Relaxed structures from a DFT study of an In vacancy near the interface of Al2O3 on In-terminated InP(001)

They can include metastable forms and reference structures, such as a clean host or a free molecule. Learned potentials proposed many of the starting structures, and made any amorphous part.

A periodic cell (Al58H2In55O98P48, charge -1), relaxed in r2SCAN:
261
Lattice="11.8136 0 0 0 11.8136 0 0.3338 0.4991 31.6408" pbc="T T T"
In 6.443 5.695 0.009
In 0.489 0.123 0.082
O 7.876 10.837 0.106
In 8.975 3.042 0.161
In 2.745 3.283 0.236
In 11.497 6.266 0.17
In 6.046 0.02 0.425
In 8.895 9.201 0.901
In 2.911 9.07 0.995
P 4.503 4.728 1.542
P 7.391 1.756 1.699
P 10.271 4.623 1.708
P 1.524 1.689 1.827
P 1.341 7.384 1.839
P 7.287 7.462 1.769
P 10.622 10.747 1.85
P 4.53 10.613 2.039
In 8.937 0.268 3.204
In 11.787 3.15 3.211
In 5.864 3.241 3.153
In 3.035 6.032 3.224
In 8.812 6.059 3.268
In 11.825 9.072 3.318
In 2.94 0.286 3.405
In 5.94 8.953 3.386
P 4.507 1.741 4.748
P 1.516 4.576 4.687
P 7.345 4.599 4.747
P 10.331 7.542 4.717
P 7.481 10.526 4.685
P 10.337 1.712 4.763
P 4.389 7.532 4.791
P 1.515 10.506 4.802
In 5.968 0.176 6.181
In 11.787 0.163 6.237
In 2.954 3.128 6.24
In 8.848 3.152 6.242
In 11.849 6.069 6.177
In 8.891 9.037 6.226
In 5.897 6.064 6.264
In 2.949 9.024 6.297
P 1.459 1.646 7.686
P 7.414 1.635 7.7
P 4.404 4.601 7.727
P 10.36 4.624 7.675
P 1.459 7.526 7.722
P 7.402 7.561 7.688
P 4.473 10.522 7.665
P 10.358 10.461 7.744
In 2.934 11.951 9.141
In 8.886 0.16 9.205
In 5.916 3.115 9.166
In 11.792 3.12 9.19
In 2.908 6.044 9.232
In 8.913 6.11 9.182
In 5.907 9.023 9.168
In 11.79 8.938 9.277
P 4.412 1.629 10.567
P 7.396 4.641 10.596
P 4.426 7.532 10.63
P 1.463 10.489 10.639
P 7.4 10.465 10.635
P 10.351 1.639 10.675
P 1.44 4.559 10.71
P 10.385 7.4 10.824
In 5.835 11.931 12.033
In 2.93 3.015 12.128
In 8.795 3.125 12.084
In 5.95 6.109 12.125
In 2.869 8.931 12.096
In 8.892 9.022 12.147
In 11.93 0.24 12.199
In 11.794 5.788 12.452
P 7.234 1.687 13.426
P 4.444 4.604 13.502
P 4.361 10.445 13.486
P 7.414 7.568 13.642
P 10.319 10.576 13.565
P 1.375 1.843 13.697
P 1.427 7.527 13.7
P 10.111 4.215 14.008
In 2.905 12.045 14.838
In 8.968 0.549 14.884
In 5.865 3.141 15.023
In 6.012 9.254 14.996
In 3.04 6.034 15.057
In 11.576 8.96 15.101
In 8.826 6.084 15.227
P 10.493 2.559 15.596
P 1.567 4.388 16.314
P 4.656 1.318 16.38
P 4.533 7.678 16.446
P 1.236 10.739 16.368
P 7.434 10.887 16.404
P 7.252 4.598 16.66
P 10.437 7.399 16.74
In 3.091 2.799 17.539
In 2.822 9.147 17.468
In 8.864 9.155 17.493
In 8.954 2.998 17.775
In 6.281 6.544 17.9
In 1.631 5.723 18.317
In 6.142 0.373 18.371
O 1.462 7.781 18.39
O 7.305 8.171 18.571
In 1.159 11.738 18.704
O 1.598 1.945 18.847
O 7.858 1.452 19.038
O 4.39 3.359 19.117
H 9.841 3.676 19.098
O 2.751 10.384 19.206
O 8.631 10.271 19.377
O 4.403 0.735 19.741
O 3.348 6.011 19.677
O 5.656 10.259 19.819
O 0.801 4.625 19.95
O 6.034 5.916 19.937
Al 0.86 8.338 19.896
Al 7.157 9.335 19.893
Al 4.633 4.838 19.959
O 11.2 9.255 19.986
Al 1.161 2.909 20.246
Al 10.079 10.714 20.338
Al 4.054 10.903 20.301
O 11.662 11.678 20.29
Al 4.413 2.274 20.703
Al 8.007 1.482 20.85
O 11.836 7.098 20.895
O 11.452 2.488 21.011
O 2.285 8.389 21.009
O 6.291 2.239 21.068
Al 3.116 6.874 21.184
O 9.569 0.525 21.298
O 2.625 2.937 21.252
Al 0.475 5.523 21.416
O 7.165 8.283 21.382
Al 6.217 6.757 21.512
O 4.77 4.067 21.554
O 8.557 3.12 21.656
Al 10.843 8.459 21.65
O 9.508 9.732 21.748
Al 11.391 0.83 21.845
O 3.21 10.699 21.966
Al 10.276 3.287 22.101
Al 6.748 3.71 22.087
O 2.155 5.687 22.142
O 4.566 6.96 22.135
O 7.33 11.995 22.063
O 4.31 1.217 22.319
O 10.9 4.943 22.361
O 6.932 5.482 22.529
O 1.26 0.932 22.573
Al 3.088 4.09 22.582
Al 2.151 9.328 22.558
O 9.768 7.462 22.673
Al 8.369 8.659 22.733
O 0.326 9.182 22.668
Al 5.991 1.107 22.75
Al 2.892 0.377 22.98
Al 8.945 11.522 22.968
O 10.828 11.549 23.287
O 10.98 2.347 23.437
O 6.51 2.713 23.532
Al 10.207 6.055 23.626
O 1.596 3.768 23.747
O 2.846 8.128 23.726
O 4.145 4.767 23.866
O 8.455 10.05 23.926
Al 1.044 2.076 23.963
Al 3.781 6.581 23.975
Al 11.79 10.313 24.019
O 8.797 1.151 24.113
O 7.544 7.749 24.056
Al 7.194 6.046 24.241
O 1.801 10.379 24.239
O 8.904 5.228 24.438
O 6.133 0.46 24.542
O 2.799 1.286 24.53
O 11.684 6.394 24.568
Al 7.304 1.768 24.769
Al 1.148 5.133 24.86
O 5.272 6.861 24.869
Al 10.268 1.64 25.058
Al 2.384 8.987 25.214
Al 8.129 8.991 25.331
O 12.059 1.444 25.407
Al 5.019 4.579 25.386
O 6.757 4.79 25.411
O 2.583 5.985 25.37
O 10.975 9.597 25.407
O 6.324 9.596 25.611
O 9.418 7.625 25.762
Al 8.488 4.148 25.886
Al 11.336 7.798 25.867
O 10.18 3.333 25.956
Al 6.06 11.285 26.021
Al 3.679 1.424 26.06
O 4.601 2.987 26.123
Al 5.386 8.183 26.061
O 7.784 2.52 26.23
O 3.705 8.764 26.338
O 1.02 4.301 26.438
O 1.225 8.335 26.352
O 9.707 0.483 26.464
O 4.548 11.834 26.72
O 8.57 9.748 26.926
Al 10.244 10.544 26.887
Al 0.74 0.991 26.996
O 4.482 5.341 27.004
Al 2.605 5.101 27.138
Al 11.388 3.602 27.227
O 11.085 6.553 27.184
Al 9.319 6.661 27.235
O 6.561 7.47 27.241
O 12.046 11.19 27.237
O 2.379 1.459 27.304
O 8.644 5.06 27.431
O 6.914 12.105 27.386
Al 8.405 1.301 27.567
Al 2.584 8.106 27.726
Al 4.805 3.654 27.885
O 11.519 2.007 28.035
O 1.916 6.444 28.093
Al 5.55 6.337 28.257
Al 7.657 8.869 28.274
O 3.064 3.81 28.364
O 10.81 9.428 28.416
Al 12.078 6.146 28.549
O 4.151 7.566 28.512
Al 5.378 12.173 28.52
O 4.875 2.08 28.609
O 6.159 4.633 28.622
O 8.573 2.685 28.738
O 8.839 7.479 28.666
O 6.094 9.691 28.652
O 11.663 4.442 28.806
O 1.997 9.537 28.834
Al 0.403 10.377 28.769
Al 3.058 1.934 28.944
Al 7.887 4.262 28.899
O 9.203 12.126 29.015
O 3.682 11.951 29.329
Al 10.643 1.236 29.407
Al 5.162 8.556 29.574
Al 10.017 8.401 29.683
O 11.481 7.122 29.805
O 8.487 9.552 29.774
O 6.1 7.084 29.927
O 11.779 11.722 29.889
Al 3.017 10.509 29.965
Al 8.037 11.218 29.99
O 6.442 12.046 30.003
O 1.723 2.161 30.131
Al 0.55 3.498 30.169
O 8.116 4.829 30.608
O 10.893 2.491 30.716
O 4.153 9.369 30.711
H 4.252 2.961 30.866
O 1.266 4.739 31.194
O 10.353 8.411 31.44
O 2.094 10.83 31.416

A periodic cell (Al58H2In55O98P48, charge +1), relaxed in r2SCAN:
261
Lattice="11.8136 0 0 0 11.8136 0 0.3338 0.4991 31.6408" pbc="T T T"
In 6.442 5.706 0
In 0.5 0.14 0.065
In 8.972 3.044 0.149
O 7.865 10.847 0.116
In 2.74 3.298 0.234
In 11.502 6.268 0.167
In 6.034 0.035 0.419
In 8.891 9.21 0.887
In 2.908 9.075 0.981
P 4.485 4.763 1.542
P 7.374 1.778 1.693
P 10.253 4.641 1.703
P 1.498 1.717 1.829
P 1.325 7.408 1.843
P 7.269 7.486 1.764
P 10.607 10.775 1.839
P 4.508 10.639 2.032
In 5.846 3.269 3.129
In 8.915 0.29 3.182
In 11.761 3.183 3.2
In 3.018 6.066 3.217
In 8.796 6.084 3.245
In 11.807 9.104 3.297
In 2.919 0.316 3.383
In 5.921 8.983 3.365
P 4.477 1.781 4.735
P 1.484 4.62 4.689
P 7.317 4.638 4.735
P 10.301 7.581 4.705
P 7.441 10.571 4.684
P 10.29 1.759 4.758
P 4.361 7.582 4.791
P 1.483 10.553 4.792
In 5.921 0.22 6.16
In 11.757 0.224 6.193
In 2.936 3.179 6.211
In 8.789 3.185 6.229
In 5.876 6.113 6.228
In 11.814 6.12 6.156
In 8.856 9.074 6.191
In 2.923 9.089 6.272
P 1.44 1.694 7.666
P 7.319 1.699 7.718
P 4.39 4.652 7.713
P 10.306 4.672 7.658
P 1.422 7.6 7.706
P 7.352 7.623 7.681
P 10.302 10.543 7.7
P 4.422 10.591 7.687
In 2.901 0.225 9.149
In 8.796 0.196 9.148
In 11.762 3.171 9.116
In 8.838 6.143 9.138
In 5.831 3.169 9.204
In 2.914 6.133 9.157
In 5.866 9.088 9.154
In 11.751 9.058 9.193
P 10.286 1.69 10.589
P 1.408 4.663 10.612
P 7.352 4.68 10.632
P 4.387 7.601 10.645
P 4.298 1.722 10.691
P 10.301 7.554 10.7
P 1.406 10.579 10.651
P 7.315 10.553 10.655
In 5.817 0.234 12.097
In 11.688 0.214 12.118
In 2.779 3.197 12.148
In 8.83 3.169 12.058
In 5.894 6.152 12.12
In 8.772 9.037 12.105
In 2.87 9.066 12.072
In 11.78 6.049 12.174
P 7.301 1.766 13.496
P 4.287 10.578 13.541
P 4.376 4.618 13.585
P 10.211 10.537 13.557
P 1.153 1.849 13.686
P 10.385 4.452 13.677
P 1.385 7.626 13.65
P 7.373 7.564 13.665
In 3.186 6.378 14.88
In 2.801 0.282 14.995
In 8.86 0.398 14.956
In 5.932 9.255 14.999
In 5.895 3.186 15.074
P 11.694 3.179 15.061
In 11.551 9.019 15.103
In 8.952 6.084 15.171
P 10.566 1.727 16.285
P 4.555 1.472 16.411
P 1.265 10.645 16.425
P 7.279 10.86 16.458
P 7.447 4.532 16.614
P 4.613 7.622 16.555
P 10.452 7.438 16.73
In 2.835 9.046 17.537
In 8.827 9.164 17.498
In 3.068 2.958 17.685
In 9.018 2.923 18.012
In 6.452 6.41 17.96
In 1.912 5.509 18.228
O 1.498 7.571 18.339
In 6.102 0.38 18.46
O 7.3 8.149 18.576
In 1.164 11.711 18.732
O 1.598 1.937 18.836
O 7.862 1.424 19.094
O 4.512 3.318 19.166
H 9.755 3.932 19.201
O 2.795 10.363 19.179
O 8.648 10.253 19.359
O 4.385 0.716 19.75
O 3.476 5.97 19.686
Al 0.833 8.181 19.822
O 5.689 10.272 19.826
O 0.851 4.585 19.889
O 11.247 9.211 19.932
Al 7.176 9.316 19.916
Al 4.728 4.79 20.032
O 6.15 5.835 19.976
Al 1.171 2.874 20.266
Al 10.109 10.674 20.338
Al 4.064 10.873 20.322
O 11.674 11.655 20.305
Al 4.431 2.226 20.772
Al 8.007 1.432 20.922
O 11.792 7.023 20.86
O 2.262 8.309 20.943
O 11.449 2.464 20.997
O 6.296 2.179 21.111
O 2.653 2.906 21.249
Al 3.143 6.826 21.177
O 9.573 0.483 21.306
Al 0.482 5.465 21.371
O 7.185 8.258 21.383
Al 6.259 6.727 21.549
O 4.8 4.009 21.612
Al 10.86 8.404 21.629
O 8.56 3.075 21.684
O 9.533 9.661 21.703
Al 11.396 0.812 21.875
O 3.202 10.632 21.936
Al 10.282 3.255 22.115
Al 6.756 3.665 22.138
O 2.16 5.636 22.098
O 4.593 6.924 22.121
O 7.338 11.947 22.105
O 4.311 1.115 22.344
O 10.921 4.901 22.351
Al 2.142 9.26 22.5
O 1.278 0.907 22.572
Al 3.088 4.064 22.605
O 6.948 5.441 22.56
O 9.786 7.419 22.666
Al 8.403 8.623 22.735
O 0.333 9.129 22.655
Al 5.989 1.043 22.812
Al 8.96 11.505 23.003
Al 2.875 12.087 23.029
O 10.839 11.502 23.273
O 10.996 2.292 23.423
O 6.505 2.663 23.57
Al 10.227 6.018 23.623
O 2.849 8.091 23.687
O 1.607 3.742 23.752
O 4.148 4.75 23.882
O 8.496 10.014 23.916
Al 1.074 2.042 23.977
Al 3.795 6.56 24.001
O 7.559 7.727 24.047
Al 11.805 10.273 24.003
O 8.812 1.133 24.132
O 1.833 10.373 24.183
Al 7.212 6.028 24.264
O 8.92 5.203 24.441
O 2.807 1.249 24.547
O 6.154 0.419 24.578
O 11.697 6.368 24.565
Al 7.317 1.735 24.81
Al 1.159 5.114 24.868
O 5.294 6.85 24.868
Al 10.282 1.632 25.082
Al 2.404 8.972 25.177
Al 8.146 8.97 25.332
O 12.07 1.43 25.414
Al 5.035 4.545 25.395
O 6.771 4.766 25.423
O 2.59 5.98 25.369
O 10.994 9.582 25.401
O 6.348 9.577 25.61
O 9.428 7.611 25.759
Al 8.507 4.134 25.897
Al 11.35 7.782 25.858
O 10.202 3.325 25.952
Al 3.687 1.403 26.08
O 4.613 2.961 26.136
Al 5.403 8.17 26.064
Al 6.072 11.252 26.062
O 7.807 2.509 26.254
O 1.244 8.33 26.319
O 3.72 8.762 26.302
O 1.038 4.289 26.445
O 9.719 0.477 26.481
O 4.556 11.815 26.746
O 8.586 9.74 26.923
Al 10.261 10.533 26.888
Al 0.746 0.986 27.01
O 4.492 5.326 27
Al 2.617 5.097 27.148
Al 11.401 3.604 27.234
O 11.101 6.554 27.184
Al 9.333 6.657 27.24
O 6.584 7.456 27.237
O 12.058 11.182 27.233
O 2.385 1.456 27.318
O 8.666 5.052 27.436
O 6.924 12.102 27.405
Al 8.417 1.293 27.591
Al 2.594 8.111 27.701
Al 4.814 3.648 27.897
O 11.527 2.01 28.043
O 1.928 6.451 28.087
Al 5.564 6.331 28.25
Al 7.673 8.864 28.276
O 3.075 3.811 28.379
O 10.816 9.431 28.422
O 4.169 7.574 28.477
Al 5.377 12.174 28.533
O 4.882 2.08 28.628
O 6.173 4.628 28.62
Al 12.092 6.155 28.552
O 6.106 9.687 28.641
O 8.853 7.477 28.67
O 8.599 2.686 28.761
O 11.673 4.45 28.81
O 2.006 9.537 28.819
Al 0.41 10.379 28.771
Al 7.9 4.262 28.903
Al 3.063 1.936 28.956
O 9.204 12.123 29.032
O 3.682 11.956 29.343
Al 10.639 1.246 29.412
Al 5.165 8.557 29.56
Al 10.027 8.401 29.688
O 11.495 7.132 29.807
O 8.492 9.549 29.787
O 6.095 7.082 29.921
O 11.785 11.732 29.884
Al 3.017 10.506 29.957
Al 8.034 11.215 29.998
O 6.438 12.038 30.01
O 1.733 2.176 30.15
Al 0.552 3.509 30.175
O 8.116 4.839 30.612
O 10.9 2.498 30.725
O 4.153 9.364 30.703
H 4.273 2.963 30.905
O 1.262 4.755 31.202
O 10.354 8.407 31.45
O 2.085 10.827 31.406

A periodic cell (Al58H2In55O98P48, charge -1), relaxed in r2SCAN:
261
Lattice="11.8136 0 0 0 11.8136 0 0.3338 0.4991 31.6408" pbc="T T T"
In 6.451 5.713 0.009
In 0.498 0.151 0.071
O 7.852 10.845 0.109
In 8.981 3.054 0.151
In 2.747 3.307 0.242
In 11.504 6.282 0.17
In 6.034 0.053 0.414
In 8.894 9.221 0.887
In 2.912 9.101 0.991
P 4.484 4.782 1.541
P 7.373 1.797 1.687
P 10.252 4.66 1.702
P 1.494 1.735 1.83
P 1.324 7.434 1.837
P 7.269 7.503 1.764
P 10.602 10.794 1.837
P 4.508 10.668 2.034
In 5.846 3.29 3.136
In 8.912 0.313 3.189
In 11.763 3.209 3.21
In 3.013 6.091 3.22
In 8.795 6.106 3.255
In 11.806 9.128 3.305
In 2.916 0.342 3.395
In 5.922 9.009 3.371
P 4.473 1.811 4.735
P 1.478 4.656 4.686
P 7.311 4.664 4.734
P 10.297 7.61 4.703
P 7.437 10.6 4.681
P 10.283 1.789 4.752
P 4.352 7.612 4.783
P 1.477 10.58 4.793
In 5.917 0.25 6.176
In 11.751 0.261 6.204
In 2.935 3.221 6.219
In 8.787 3.215 6.244
In 5.863 6.142 6.236
In 11.806 6.153 6.176
In 8.851 9.105 6.202
In 2.917 9.117 6.287
P 1.427 1.749 7.651
P 7.313 1.735 7.718
P 4.383 4.687 7.717
P 10.293 4.709 7.662
P 1.415 7.633 7.711
P 7.336 7.658 7.667
P 4.412 10.628 7.684
P 10.293 10.583 7.692
In 2.89 0.286 9.149
In 11.761 3.22 9.14
In 8.79 0.233 9.167
In 5.834 3.212 9.232
In 2.902 6.162 9.188
In 8.801 6.173 9.154
In 5.851 9.116 9.168
In 11.746 9.108 9.208
P 10.273 1.74 10.588
P 1.403 4.692 10.633
P 4.381 7.635 10.643
P 7.299 10.591 10.648
P 1.399 10.653 10.624
P 4.291 1.765 10.685
P 7.318 4.736 10.659
P 10.273 7.599 10.665
In 5.804 0.276 12.114
In 11.686 0.268 12.129
In 8.815 3.22 12.074
In 2.85 9.113 12.059
In 8.754 9.07 12.111
In 2.83 3.268 12.204
In 11.781 6.145 12.175
In 5.799 6.16 12.213
P 7.274 1.823 13.5
P 4.287 10.604 13.529
P 10.175 10.607 13.54
P 1.389 7.715 13.567
P 1.173 1.881 13.694
P 10.396 4.503 13.662
P 4.25 4.751 13.697
P 7.365 7.59 13.653
In 2.799 0.27 15.028
In 8.832 0.452 14.971
In 5.809 3.251 15.048
In 11.545 9.028 15.007
In 5.887 9.235 15.029
P 11.712 3.232 15.05
In 8.925 6.098 15.178
In 2.524 6.056 15.253
P 10.565 1.78 16.272
P 4.571 1.461 16.402
P 4.545 7.56 16.403
P 1.267 10.586 16.415
P 7.292 10.855 16.452
P 7.394 4.559 16.611
P 10.469 7.464 16.678
In 2.861 8.968 17.52
In 8.829 9.149 17.473
In 3.069 2.906 17.734
In 6.324 6.484 17.891
In 8.979 2.962 17.983
In 1.935 5.425 18.086
In 6.098 0.4 18.4
O 1.523 7.517 18.367
O 7.341 8.111 18.578
In 1.165 11.623 18.722
O 1.632 1.801 18.909
O 7.862 1.422 19.09
O 4.62 3.215 19.18
H 9.719 3.919 19.216
O 2.798 10.294 19.179
O 8.657 10.222 19.368
O 3.502 5.899 19.642
O 4.425 0.649 19.766
Al 0.841 8.128 19.82
O 0.846 4.54 19.87
O 6.157 5.823 19.942
O 11.245 9.154 19.945
Al 7.185 9.275 19.903
O 5.681 10.178 19.85
Al 4.768 4.729 19.982
Al 1.192 2.837 20.249
Al 10.115 10.624 20.333
Al 4.076 10.806 20.303
O 11.682 11.58 20.318
Al 4.457 2.178 20.754
Al 8.023 1.4 20.907
O 11.805 6.991 20.892
O 11.472 2.418 21.007
O 2.275 8.261 20.951
O 6.314 2.129 21.14
Al 3.168 6.773 21.113
O 2.68 2.883 21.243
O 9.587 0.457 21.308
Al 0.507 5.421 21.339
O 7.207 8.22 21.387
Al 6.265 6.694 21.51
O 4.838 3.995 21.599
Al 10.876 8.375 21.636
O 8.574 3.047 21.684
O 9.552 9.642 21.728
Al 11.416 0.759 21.843
O 3.206 10.605 21.939
Al 10.3 3.219 22.101
Al 6.761 3.641 22.123
O 2.188 5.607 22.08
O 4.598 6.907 22.107
O 7.36 11.916 22.115
O 10.946 4.865 22.341
O 4.325 1.099 22.356
O 6.973 5.423 22.541
Al 2.158 9.224 22.486
O 1.283 0.879 22.576
Al 3.121 4.042 22.579
O 9.794 7.395 22.682
Al 8.408 8.598 22.735
O 0.348 9.106 22.667
Al 6.01 1.032 22.793
Al 8.976 11.479 22.995
Al 2.889 12.071 23.018
O 10.853 11.492 23.285
O 11.005 2.3 23.447
O 6.526 2.657 23.572
Al 10.264 5.98 23.598
O 1.628 3.722 23.747
O 2.86 8.082 23.699
O 4.161 4.742 23.862
Al 3.802 6.548 23.943
O 8.501 9.991 23.922
Al 1.075 2.029 23.962
Al 11.823 10.26 24.003
O 8.828 1.106 24.14
O 7.555 7.705 24.061
Al 7.276 5.991 24.229
O 1.839 10.36 24.205
O 8.955 5.178 24.435
O 2.816 1.238 24.543
O 6.167 0.411 24.578
O 11.711 6.346 24.568
Al 7.334 1.723 24.799
Al 1.178 5.088 24.854
O 5.262 6.814 24.885
Al 10.297 1.619 25.074
Al 2.412 8.96 25.181
Al 8.147 8.954 25.332
O 0.27 1.425 25.416
Al 5.041 4.621 25.391
O 6.792 4.779 25.422
O 2.605 5.952 25.367
O 11.005 9.568 25.405
O 6.343 9.567 25.614
O 9.432 7.602 25.767
Al 11.357 7.765 25.85
Al 8.516 4.122 25.899
O 10.204 3.309 25.969
Al 3.701 1.429 26.063
O 4.609 3.007 26.128
Al 5.401 8.152 26.051
Al 6.078 11.25 26.056
O 7.808 2.499 26.25
O 1.251 8.315 26.325
O 3.725 8.757 26.319
O 1.042 4.282 26.444
O 9.732 0.468 26.49
O 4.57 11.839 26.742
O 8.588 9.732 26.922
Al 10.269 10.523 26.879
Al 0.763 0.981 27.006
O 4.498 5.352 27.025
Al 2.62 5.1 27.137
Al 11.412 3.592 27.233
O 11.106 6.548 27.188
Al 9.339 6.652 27.243
O 6.573 7.463 27.25
O 12.072 11.177 27.235
O 2.399 1.466 27.31
O 8.671 5.048 27.437
O 6.935 12.091 27.409
Al 8.424 1.29 27.587
Al 2.598 8.109 27.709
Al 4.818 3.663 27.886
O 11.542 2.001 28.047
O 1.932 6.446 28.091
Al 5.559 6.341 28.269
Al 7.671 8.861 28.273
O 3.078 3.817 28.377
O 10.821 9.431 28.422
O 4.162 7.582 28.511
Al 5.382 12.189 28.521
O 4.889 2.094 28.62
O 6.176 4.636 28.63
Al 12.097 6.149 28.554
O 8.854 7.474 28.671
O 6.115 9.694 28.658
O 8.594 2.686 28.758
O 11.677 4.445 28.809
O 2.009 9.54 28.83
Al 0.414 10.379 28.774
Al 3.07 1.948 28.946
Al 7.901 4.264 28.903
O 9.205 12.128 29.041
O 3.687 11.965 29.335
Al 10.647 1.242 29.412
Al 5.169 8.568 29.575
Al 10.028 8.405 29.685
O 11.492 7.128 29.806
O 8.497 9.551 29.781
O 6.102 7.094 29.933
O 11.788 11.729 29.889
Al 3.023 10.519 29.959
Al 8.025 11.215 29.99
O 6.436 12.054 30.005
O 1.741 2.178 30.145
Al 0.56 3.509 30.173
O 8.124 4.846 30.61
O 10.907 2.498 30.724
O 4.162 9.386 30.714
H 4.276 2.964 30.913
O 1.268 4.759 31.196
O 10.362 8.423 31.444
O 2.093 10.849 31.407
